Simulation summary

formula & space group & system & theory & remark & result & measured \\
\hline
BiRu2O6 & #162 & +1% biaxial strain in the (0001) plane & OFR2 & - & R at 589 nm 21.09 %; index of refraction at 589 nm 2.495; extinction coefficient at 589 nm 0.657; index of refraction at 193 nm 1.922; extinction coefficient at 193 nm 1.586 & - \\
Ru2MoNb3 & #123 & - & WC & - & R at 589 nm 65.67 %; index of refraction at 589 nm 4.097; extinction coefficient at 589 nm 4.665; index of refraction at 193 nm 0.866; extinction coefficient at 193 nm 3.003 & - \\
Ag4Mg5Tl & P4/mmm & +4.5% biaxial strain in the (001) plane & r²SCAN & - & R at 589 nm 84.04 %; index of refraction at 193 nm 0.544; extinction coefficient at 193 nm 1.395 & - \\
α-AuTi & - & -3% biaxial strain in the (110) plane & r2SCAN+rVV10 & - & R at 589 nm 53.90 %; index of refraction at 589 nm 3.667; extinction coefficient at 589 nm 3.168; index of refraction at 193 nm 1.524; extinction coefficient at 193 nm 2.524 & - \\
Al4GaN4As & I-4m2 & +3% uniaxial strain along [001], other dimensions held & PBEsol & doubtful & R at 589 nm 7.076 %; index of refraction at 589 nm 1.695; extinction coefficient at 589 nm 0.182 & - \\
Au2BaSiS3Se & #1 & on the lattice of BaAg2SiS3Se & PBEsol & - & R at 589 nm 33.69 %; index of refraction at 589 nm 3.598; extinction coefficient at 589 nm 0.748; index of refraction at 193 nm 2.007; extinction coefficient at 193 nm 1.929 & - \\
Nb3Ta5 & P4/mmm & on the lattice of V3Ta5 & r2SCAN-L & - & R at 589 nm 52.74 %; index of refraction at 589 nm 2.340; index of refraction at 193 nm 1.344; extinction coefficient at 193 nm 3.513 & - \\
AlIr3 & #140 & at 15 GPa & r²SCAN & - & R at 589 nm 59.57 %; index of refraction at 589 nm 3.896; extinction coefficient at 589 nm 3.817; index of refraction at 193 nm 1.571; extinction coefficient at 193 nm 1.988 & - \\
Al2GaCo3 & #123 & - & PBEsol & - & R at 589 nm 48.06 %; index of refraction at 589 nm 2.652; extinction coefficient at 589 nm 2.662; index of refraction at 193 nm 2.641; extinction coefficient at 193 nm 2.497 & - \\
1T-PdSe2 & - & +2% uniaxial strain along [1-100], other dimensions held & PBEsol & - & R at 589 nm 74.17 %; index of refraction at 589 nm 2.236; extinction coefficient at 589 nm 4.914; index of refraction at 193 nm 1.679; extinction coefficient at 193 nm 1.059 & - \\
CaGaNO & Pca21 & - & AK13 & doubtful & R at 589 nm 10.65 %; extinction coefficient at 589 nm 0.000 & - \\
RuLiS3 & #148 & - & mBJ & - & R at 589 nm 36.94 %; index of refraction at 589 nm 1.513; extinction coefficient at 589 nm 1.812; index of refraction at 193 nm 1.230; extinction coefficient at 193 nm 0.833 & - \\
InPt4La & #65 & - & MS0 & - & R at 589 nm 61.53 %; index of refraction at 589 nm 2.761; extinction coefficient at 589 nm 3.816; index of refraction at 193 nm 1.535; extinction coefficient at 193 nm 1.530 & - \\
Cu3Au-type Ni3Pt & - & - & PBEsol & - & R at 589 nm 70.87 %; index of refraction at 589 nm 2.396; extinction coefficient at 589 nm 4.622; index of refraction at 193 nm 1.396; extinction coefficient at 193 nm 1.725 & - \\
RuTi7 & #139 & - & r²SCAN & - & R at 589 nm 56.85 %; index of refraction at 589 nm 3.310; extinction coefficient at 589 nm 3.479; index of refraction at 193 nm 0.947; extinction coefficient at 193 nm 1.924 & - \\
Al2Ru & #139 & - & r²SCAN & - & R at 589 nm 43.05 %; index of refraction at 589 nm 4.622; extinction coefficient at 589 nm 0.925; index of refraction at 193 nm 2.305; extinction coefficient at 193 nm 2.476 & - \\
MoS3 & #113 & - & PBEsol & - & R at 589 nm 66.54 %; index of refraction at 589 nm 1.953; extinction coefficient at 589 nm 3.825; index of refraction at 193 nm 0.985; extinction coefficient at 193 nm 1.069 & - \\
YAsTe & #62 & - & LAK & doubtful & R at 589 nm 39.44 %; extinction coefficient at 589 nm 1.334 & - \\
GaVMgO4 & #74 & - & r²SCAN & - & R at 589 nm 10.73 %; index of refraction at 589 nm 1.973; extinction coefficient at 589 nm 0.046; index of refraction at 193 nm 2.383; extinction coefficient at 193 nm 0.983 & - \\
Ti4Sr4O11 & #38 & - & PBEsol & - & R at 589 nm 11.85 %; index of refraction at 589 nm 1.959; extinction coefficient at 589 nm 0.365; index of refraction at 193 nm 1.940; extinction coefficient at 193 nm 0.850 & - \\
Na2Ag2GeSn & P-6m2 & - & r²SCAN & - & R at 589 nm 68.89 %; index of refraction at 589 nm 1.879; extinction coefficient at 589 nm 3.984; index of refraction at 193 nm 0.793; extinction coefficient at 193 nm 1.573 & - \\
MoWSn2Te8 & #156 & - & rev-vdW-DF2 & - & R at 589 nm 52.81 %; index of refraction at 589 nm 4.038; extinction coefficient at 589 nm 2.974; index of refraction at 193 nm 1.049; extinction coefficient at 193 nm 1.989 & - \\
Sn2CrHf6 & #189 & +3.6% biaxial strain in the (10-10) plane & MS1 & - & R at 589 nm 51.04 %; index of refraction at 589 nm 3.520; extinction coefficient at 589 nm 2.886; index of refraction at 193 nm 1.706; extinction coefficient at 193 nm 2.325 & - \\
18R-ZnS & R3m & - & r²SCAN & - & R at 589 nm 18.18 %; index of refraction at 589 nm 2.487; index of refraction at 193 nm 3.160; extinction coefficient at 193 nm 1.994 & ZnS (cubic, F-43m): refractive index 2.35 (at 633 nm, bulk) \\